Simulation summary

* unpassivated (10-10) face of wurtzite ZnO, ordered monolayer of the sulfonic acid C6H6O3S (R-SO3H → RSO3* + H*, R = phenyl, H* on a surface anion), molecular coverage 3.98 nm⁻², 2 per periodic cell: BEEF-vdW on rev-vdW-DF2 geometries (remark: this kind of calculation missed its lab check; such changes were mostly too negative) WF shift vs. uncoated substrate (flat-band vacuum-level step) -0.66 eV
* bare α-Al2O3(1-102), ordered monolayer of the alcohol C8H18O (R-OH → RO* + H*, R = octyl, H* on a surface anion), 2.74 molecules per nm², 2 per cell: optB88-vdW on rev-vdW-DF2 geometries (remark: this kind of calculation missed its lab check; such changes were mostly too negative) WF shift vs. uncoated substrate (flat-band vacuum-level step) -0.53 eV
* pristine (110) surface of rutile SnO2, ordered monolayer of the carboxylic acid C13H26O2 (R-COOH → RCOO* + H*, R = dodecyl, H* on a surface anion), molecular coverage 4.66 nm⁻², 2 per periodic cell: optB88-vdW on rev-vdW-DF2 geometries (remark: this kind of calculation missed its lab check; sensitive to the slab's thickness; such changes were mostly too negative; not every molecule is bonded to the surface; protons moved, so the layer isn't quite the equation's product) WF shift vs. uncoated substrate (flat-band vacuum-level step) -2.12 eV
* adsorbate-free Pt(111) surface, ordered monolayer of the phosphonic acid C7H9O3P (R-PO(OH)2 → RPO3H* + ½ H2, R = benzyl), molecular coverage 4.28 nm⁻², 2 per periodic cell: BEEF-vdW on rev-vdW-DF2 geometries (remark: this kind of calculation missed its lab check; such changes were mostly too negative) WF shift vs. uncoated substrate -1.65 eV
* bare tetragonal SrTiO3(001), SrO-ended, ordered monolayer of the carboxylic acid C7H6O2 (R-COOH → RCOO* + H*, R = phenyl, H* on a surface anion), molecular coverage 2.2 nm⁻², 2 per periodic cell: r²SCAN+rVV10 on rev-vdW-DF2 geometries (remark: this kind of calculation missed its lab check; such changes were mostly too negative) WF shift vs. uncoated substrate (flat-band vacuum-level step) 1.84 eV
* clean (001) surface of monoclinic ZrO2, ordered monolayer of the sulfonic acid C18H38O3S (R-SO3H → RSO3* + H*, R = octadecyl, H* on a surface anion), molecular coverage 2.48 nm⁻², 2 per periodic cell: rev-vdW-DF2 (remark: this kind of calculation missed its lab check; such changes were mostly too negative; the surface may rebuild to a lower form; includes a rearrangement of the surface) WF shift vs. uncoated substrate (flat-band vacuum-level step) -1.03 eV
* adsorbate-free Ni(111) surface, ordered monolayer of the thiol C11H24S (R-SH → RS* + ½ H2, R = undecyl), molecular coverage 5.5 nm⁻², 2 per periodic cell: rev-vdW-DF2 (remark: this kind of calculation missed its lab check; such changes were mostly too negative) WF shift vs. uncoated substrate -1.90 eV
* unmodified NiAl (110) surface, ordered monolayer of the carboxylic acid C7H5F9O2 (R-COOH → RCOO* + ½ H2, R = 1H,1H,2H,2H-perfluorohexyl), molecular coverage 3.46 nm⁻², 2 per periodic cell: rev-vdW-DF2 (remark: this kind of calculation missed its lab check; such changes were mostly too negative) WF shift vs. uncoated substrate -0.18 eV